Calculated properties

alpha-germanium, bismuth–vacancy pair, at the measured lattice, charge 0, spin 1/2, about Cs symmetry, nucleus: Ge with 3 Ge at 2.44 to 2.45 Å and 1 Bi at 2.76 Å, 4.58 Å from the atom with the most spin, mean of 2 alike
functional: HSE06 hybrid DFT
remark: probably depends on the cell's size; sensitive to the k-mesh; the isotropic part lacks core polarization
⁷³Ge A-tensor principal component with the smallest absolute value: -4.79 MHz
principal HFCC A(⁷³Ge), intermediate in magnitude: -4.95 MHz
largest-magnitude principal value of the ⁷³Ge hyperfine tensor: -11.5 MHz

alpha-Al2O3 [R-3c], Ge on Al's site next to Hf on Al's site, charge +1, spin 1/2, about C3 symmetry, nucleus: Ge with 3 O at 1.83 Å, part of the defect and with the most spin
functional: HSE06 hybrid DFT
remark: this charge is never the stable one; the isotropic part lacks core polarization
⁷³Ge A-tensor principal component with the smallest absolute value: -1083 MHz
principal HFCC A(⁷³Ge), intermediate in magnitude: -1083 MHz
largest-magnitude principal value of the ⁷³Ge hyperfine tensor: -1122 MHz

zincblende SiGe, tantalum-for-silicon substitution, an ordered alloy, charge 0, spin 1/2, about D2d symmetry, nucleus: Ge with 4 Si at 2.39 to 2.40 Å, 6.07 Å from the atom with the most spin, mean of 8 alike
functional: HSE06 hybrid DFT
remark: the isotropic part lacks core polarization
⁷³Ge A-tensor principal component with the smallest absolute value: -0.28 MHz
principal HFCC A(⁷³Ge), intermediate in magnitude: -0.34 MHz
largest-magnitude principal value of the ⁷³Ge hyperfine tensor: -0.50 MHz